{"formula": "MgZn2-type Cd2Ca", "case": "at the r2SCAN equilibrium geometry", "xc": "PBEsol", "average carrier speed at the Fermi level [×10⁵ m/s]": 6.63}
{"formula": "ZrO2:Lu,Ta (12.5 and 12.5 cat%, respectively) in the monoclinic P21/c phase", "case": "fully relaxed Zr24Lu4Ta4O64 supercell, one special quasi-random structure", "xc": "LDA", "remark": "not checked against measurements", "⟨ε_∞⟩": 5.32}
{"formula": "monoclinic ZrHfO4", "sg": "Pc", "case": "Ga_Hf, total spin moment of 2 μB in the +1 charge state and 1 μB in the 0 charge state, with a metastable structure in the 0 charge state", "xc": "HSE06", "remark": "the same atoms are lower as another defect; such values missed their lab check", "effective harmonic phonon energy of the q = +1 potential energy curve in the +1/0 configuration coordinate diagram [meV]": 27, "relaxation energy in charge state 0, from the equilibrium geometry of charge state +1 [eV]": 1.23, "electron–phonon coupling strength (Huang–Rhys factor) in charge state 0, from the geometry of charge state +1": 36, "effective harmonic phonon energy of the q = 0 potential energy curve in the +1/0 configuration coordinate diagram [meV]": 29, "emission linewidth at 0 K for electron capture by the +1 charge state [eV]": 0.48}
{"formula": "clean W(110) surface", "case": "pentakis(dimethylamido)tantalum adsorbed on a full inhibitor layer of acetic acid (bound by AcOH → C2H3O2* + ½ H2; 7.4 per nm²), less one molecule per cell,, cell footprint 1.48 nm²", "xc": "transition-state theory on optB88-vdW//r2SCAN+rVV10", "remark": "not checked against measurements; with estimated vibrations", "lg(k_des/s⁻¹), molecular desorption, T = 150 °C": 11.4, "lg(k_des/s⁻¹), molecular desorption, T = 250 °C": 13.0}
{"formula": "Ni(iPr-dad)2 adsorbed on Al/Ni-terminated NiAl(110)", "case": "iPr-dad: 1,4-diisopropyl-1,4-diazabutadiene", "xc": "optB88-vdW//rev-vdW-DF2", "remark": "the same calculation in rev-vdW-DF2 missed its lab check on binding energies", "harmonic-oscillator adsorption free energy at 10 Pa, 200 °C [eV]": 0.07, "harmonic-oscillator adsorption free energy at 10 Pa, 300 °C [eV]": 0.37, "harmonic-oscillator adsorption free energy at 10 Pa, 400 °C [eV]": 0.66}
{"formula": "clean monoclinic ZrO2(-111)", "case": "ordered monolayer of the sulfonic acid C18H38O3S (R-SO3H → RSO3* + H*, R = octadecyl, H* on a surface anion), areal density 4.51 nm⁻², 2-molecule supercell", "xc": "r2SCAN+rVV10 on rev-vdW-DF2 geometries", "remark": "this kind of calculation missed its lab check; such changes were mostly too negative", "work function change upon coating (vacuum level shift, no band bending) [eV]": -0.31}
{"formula": "the reaction CH3CH2CH2* → CH3CHCH2* + H* on Si-terminated PtSi(011) (axes b < a < c)", "xc": "harmonic transition-state theory on r2SCAN+rVV10//rev-vdW-DF2", "remark": "the same calculation in rev-vdW-DF2 missed its lab check on barriers", "log10(k_1/s⁻¹), forward step, T = 200 °C": 0.4, "log10(k_1/s⁻¹), forward step, T = 300 °C": 2.6, "log10(k_1/s⁻¹), forward step, T = 400 °C": 4.1, "log10 of the reverse reaction rate per site in s⁻¹ at unit coverages and 300 °C": -0.1}
{"formula": "gas-phase dissociative ionization e⁻ + InCpMe2 → InCpMe + CH3⁺ + 2 e⁻", "xc": "r2SCAN-D4//ωB97X-D3(BJ)", "remark": "not checked against measurements", "thermodynamic threshold energy at 0 K [eV]": 12.37}
{"formula": "CH2 on the hydroxylated (001) facet of anatase-phase TiO2 carrying 4.7 terminal OH groups per nm²", "case": "coverage 0.78 per nm², reacted: CH3 (with H from the surface, on O)", "xc": "r2SCAN+rVV10", "remark": "not checked against measurements; the real surface's reconstruction is left out; other products may be lower", "adsorption energy with surface reaction, referenced to the gas-phase molecule (exothermic negative) [eV]": -3.57}
{"formula": "gas-phase dissociation AlMe2(NEtMe) → AlMe(NEtMe) + CH3", "xc": "ωB97M-V//ωB97X-D3(BJ)", "remark": "not checked against measurements", "BDE at 0 K [eV]": 3.70}
{"formula": "gas-phase reaction SrMe2 → SrMe + Me", "xc": "PBE0-D3(BJ)", "remark": "not checked against measurements", "enthalpy of bond dissociation at 298 K [kJ mol⁻¹]": 183.3, "reaction entropy ΔS_r (298 K, 1 bar) [J/(mol K)]": 111}
{"formula": "bare Ru(0001) versus amorphous HfO2 with 6.7 OH per nm²", "case": "initial uptake of bis(ethylcyclopentadienyl)ruthenium after the inhibitor butanal (100 Pa; a layer with a one-molecule gap in each cell wherever it stays), precursor at 10 Pa", "xc": "transition-state theory on rev-vdW-DF2//r2SCAN+rVV10 (no better than guessing on published processes)", "remark": "this method missed its lab check on sticking probabilities; first steps on ideal surfaces, not a film's selectivity; one patch of a glass that a learned potential made; this approach missed its lab check on selectivity; uptake on HfO2 is rough; uptake on Ru(0001) may be too high", "base-10 logarithm of the uptake rate on Ru(0001) relative to HfO2 at 150 °C": 16.8, "base-10 logarithm of the uptake rate on Ru(0001) relative to HfO2 at 250 °C": 13.8, "base-10 logarithm of the uptake rate on Ru(0001) relative to HfO2 at 350 °C": 11.7}